Computed values

Within r²SCAN, Au3TeSe3Br (R3m) is found to have a density ρ of 7.576 g/cm^3, a nearest-neighbor distance averaged over all atoms of 2.521 angstrom, a lattice parameter a of 8.170 angstrom and an average bond length from Au to its 4 closest atoms of 2.750 angstrom.
Within r²SCAN, Ti6Nb4CoPd (I4/mmm) (biaxially strained by +0.5% in the (110) plane) is found to have an electronic density of states near the Fermi level (within about 0.4 eV) of 1.253 states/eV per atom, a strain-induced change in total energy of 0.215 meV/atom and an average of the two in-plane principal stresses (tension taken as positive) of 0.543 GPa.
AgCu2Al (P4/mmm) was studied in MS-B86bl, where its calculated band gap Eg equals 0.0 eV.
HfMo2SiC4 (P3m1) was studied in r²SCAN (remark: without LO-TO splitting), where its top zone-centre optical mode equals 775 cm⁻¹.